{"formula": "CoRe₅", "sg": "Cmmm, no. 65", "xc": "DFT-r2SCAN", "ρ_calc [g/cm^3]": 19.58, "energy above the lowest-energy combination of other phases [meV per atom]": 101, "atomisation energy per atom [eV/atom]": 6.98, "Fermi-level density of states [per eV per atom]": 0.80}
{"formula": "Be₃Te₄Zn", "sg": "R3m, no. 160", "xc": "r2SCAN+rVV10", "ρ_calc [g/cm^3]": 5.25, "energy above the lowest-energy combination of other phases [meV per atom]": 22, "atomisation energy per atom [eV/atom]": 3.38}
{"formula": "C₃₆CoSi₃₅", "sg": "P3m1, no. 156", "xc": "DFT-r2SCAN", "ρ_calc [g/cm^3]": 3.28, "energy above the lowest-energy combination of other phases [meV per atom]": 58, "atomisation energy per atom [eV/atom]": 6.38, "Fermi-level density of states [per eV per atom]": 0.04}
{"formula": "spinel Al₅CuS₈", "xc": "DFT-r2SCAN", "ρ_calc [g/cm^3]": 3.06, "energy above the lowest-energy combination of other phases [meV per atom]": -11, "atomisation energy per atom [eV/atom]": 4.43, "experimental value": "Cu0.5Al2.5S4 (alloy, spinel, Fd-3m): density = 3.06 g/cm³ (X-ray density)"}
{"formula": "CuHg₂InS₄", "sg": "I-4, no. 82", "xc": "DFT-r2SCAN", "ρ_calc [g/cm^3]": 6.26, "energy above the lowest-energy combination of other phases [meV per atom]": 10, "atomisation energy per atom [eV/atom]": 2.80}
{"formula": "NbTeSe", "sg": "R3m", "xc": "r2SCAN+D4", "ρ_calc [g/cm^3]": 6.59, "energy above the lowest-energy combination of other phases [meV per atom]": 13, "Fermi-level density of states [per eV per atom]": 0.39}
{"formula": "AsBi₃Te₆", "sg": "R3m, no. 160", "xc": "r2SCAN+D4", "ρ_calc [g/cm^3]": 7.26, "energy above the lowest-energy combination of other phases [meV per atom]": 22}
{"formula": "Na2ZrO3", "sg": "C2/m", "xc": "DFT-r2SCAN", "ρ_calc [g/cm^3]": 4.13, "energy above the lowest-energy combination of other phases [meV per atom]": -162, "atomisation energy per atom [eV/atom]": 5.54, "experimental value": "Na2ZrO3 (hexagonal): density = 4 g/cm³"}
{"formula": "CdI", "sg": "P-3m1", "xc": "rev-vdW-DF2", "ρ_calc [g/cm^3]": 5.28, "energy above the lowest-energy combination of other phases [meV per atom]": 33}
{"formula": "AlCu₂Se₃", "sg": "Cc, no. 9", "xc": "DFT-r2SCAN", "ρ_calc [g/cm^3]": 5.11, "energy above the lowest-energy combination of other phases [meV per atom]": -4, "atomisation energy per atom [eV/atom]": 3.74, "Fermi-level density of states [per eV per atom]": 0.52}
{"formula": "BGaTa₃", "sg": "Cmcm, no. 63", "xc": "DFT-r2SCAN", "ρ_calc [g/cm^3]": 13.71, "atomisation energy per atom [eV/atom]": 7.06, "Fermi-level density of states [per eV per atom]": 0.359}
{"formula": "Ca₂P₃Pt₇Ti", "sg": "I-4m2, no. 119", "xc": "DFT-r2SCAN", "ρ_calc [g/cm^3]": 12.04, "energy above the lowest-energy combination of other phases [meV per atom]": -24, "atomisation energy per atom [eV/atom]": 5.57, "Fermi-level density of states [per eV per atom]": 0.41}
{"formula": "CsAg3Te2", "sg": "C2/m", "xc": "r2SCAN+rVV10", "ρ_calc [g/cm^3]": 6.70, "energy above the lowest-energy combination of other phases [meV per atom]": -22, "atomisation energy per atom [eV/atom]": 3.03}
{"formula": "Ca16PN8F7", "sg": "P-1", "xc": "DFT-HSE06", "ρ_calc [g/cm^3]": 2.94, "energy above the lowest-energy combination of other phases [meV per atom]": 122}
{"formula": "AlPd₆", "sg": "R-3m, no. 166", "xc": "DFT-r2SCAN", "ρ_calc [g/cm^3]": 10.66, "energy above the lowest-energy combination of other phases [meV per atom]": 78, "atomisation energy per atom [eV/atom]": 4.35, "Fermi-level density of states [per eV per atom]": 0.82}
{"formula": "AsIn₂Se", "sg": "P4/mmm, no. 123", "xc": "r2SCAN+rVV10", "ρ_calc [g/cm^3]": 6.81, "energy above the lowest-energy combination of other phases [meV per atom]": 80, "atomisation energy per atom [eV/atom]": 3.19, "Fermi-level density of states [per eV per atom]": 0.21}